First-principles data

DFT (PBEsol) predicts that Al solute at the Σ5 (310)[001] STGB in bcc Mo (1.27 solute atoms per nm²) (remark: the same calculation in r2SCAN missed its lab check) has a lowest segregation energy E_seg,min with respect to the most stable solute site in bulk Mo (negative if bound) of -0.10 eV.